DFT results

[HSE06+D3] C₂₂F₁₄ [C2/m], at p = 4 GPa: longest distance from C to its first shell of neighbours = 1.399 Å
[r²SCAN+D3(BJ)] C₄F₁₂O₅Sb₂ [C2/c], at p = 3 GPa: longest distance from C to its first shell of neighbours = 1.340 Å, change in volume = -14.91 %